DFT results

Crystal	System	Functional	Remark	Result
a-In-Ga-O (cation ratio In:Ga = 3:1)	O atom (neighbours Ga at 1.92 Å (which has 4 O), Ga at 2.00 Å (5 O), In at 2.32 Å (6 O), In at 2.34 Å (6 O); 2.5 Å from the defect) at an O vacancy (charge +2; the missing O was bonded to 3 In and 1 Ga; nearest metals In at 2.0 Å, In at 2.0 Å, Ga at 2.2 Å, In at 2.6 Å and Ga at 3.7 Å)	HSE06 on r²SCAN geometries	such values missed their lab check; a learned potential made the glass	quadrupole coupling C_Q of ¹⁷O 2.77 MHz; field-gradient asymmetry η 0.55
a-In-Zn-O (cation ratio In:Zn = 1:2)	O atom (bonded to 2 In and 2 Zn; 3.38 Å from the defect) at an O vacancy with one H 2.5 Å away (charge -1; as H on metal; the missing O was bonded to 1 In and 3 Zn; the metals nearest to the vacant site are In at 1.6 Å, Zn at 1.8 Å, Zn at 1.8 Å, Zn at 2.1 Å and In at 3.4 Å)	HSE06 on r²SCAN geometries	such values missed their lab check; a learned potential made the glass; it may ionize in a larger cell; metals trap two of the electrons, and in HSE06 such forms are almost never as stable as charge +1	quadrupole coupling C_Q of ¹⁷O -3.70 MHz
amorphous phase of In-Ga-Zn-O with 1:3:2 cation stoichiometry	O atom (bonded to 1 In, 1 Ga and 1 Zn; 2.35 Å from the defect) at interstitial H (charge +1; as a hydroxyl; nearest metals Ga at 2.5 Å, Ga at 2.5 Å, Ga at 3.3 Å, Zn at 3.4 Å and Ga at 3.5 Å)	r2SCAN meta-GGA	such values missed their lab check; a learned potential made the glass	quadrupole coupling C_Q of ¹⁷O 4.53 MHz; field-gradient asymmetry η 0.25
a-In-Ga-O (cation ratio In:Ga = 1:5)	O atom (bonded to 2 In and 1 Ga; 2.29 Å from the defect) at interstitial H (charge -1; as H on metal; nearest metals In at 1.8 Å, In at 2.0 Å, Ga at 2.8 Å, Ga at 2.8 Å and In at 3.2 Å)	LAK on r²SCAN geometries	such values missed their lab check; a learned potential made the glass; usually not the lowest form at this charge; includes a lasting rearrangement of the glass	quadrupole coupling C_Q of ¹⁷O 5.74 MHz
a-Ga-Zn-O (cation ratio Ga:Zn = 1:5)	O atom (bonded to 1 Ga and 3 Zn at 1.86 to 2.30 Å), no defects, quench #7	r²SCAN with semicore states	such values missed their lab check; a learned potential made the glass	quadrupole coupling C_Q of ¹⁷O -2.99 MHz
amorphous phase of In-Ga-Zn-O with 1:2:1 cation stoichiometry	O atom (bonded to 2 Ga and 1 Zn; 2.63 Å from the defect) at interstitial H (charge -1; as H on metal; nearest metals Ga at 1.6 Å, Ga at 2.7 Å, Zn at 2.7 Å, Zn at 3.0 Å and Zn at 3.3 Å)	HSE06 on r²SCAN geometries	such values missed their lab check; a learned potential made the glass; usually not the lowest form at this charge	quadrupole coupling C_Q of ¹⁷O 5.78 MHz
a-Ga-Zn-O (cation ratio Ga:Zn = 2:1)	O atom (bonded to 1 Ga and 3 Zn; 2.44 Å from the defect) at an O vacancy holding two H (charge +2; as one H on metal and a hydroxyl; the missing O was bonded to 2 Ga and 1 Zn; nearest metals Ga at 1.7 Å, Zn at 2.0 Å, Ga at 2.5 Å, Zn at 2.9 Å and Ga at 3.1 Å)	HSE06 on r²SCAN geometries	such values missed their lab check; a learned potential made the glass; includes a lasting rearrangement of the glass	quadrupole coupling C_Q of ¹⁷O 3.53 MHz
amorphous phase of In-Ga-Zn-O with 2:1:2 cation stoichiometry	O atom (bonded to 2 In, 1 Ga and 1 Zn; 3.22 Å from the defect) at an O vacancy (charge +2; the missing O was bonded to 1 In, 1 Ga and 2 Zn; nearest metals Ga at 2.1 Å, Zn at 2.4 Å, In at 2.6 Å, Zn at 2.8 Å and In at 3.1 Å)	HSE06 on r²SCAN geometries	such values missed their lab check; a learned potential made the glass; includes a lasting rearrangement of the glass; the sign means little, as η is near 1	quadrupole coupling C_Q of ¹⁷O 1.58 MHz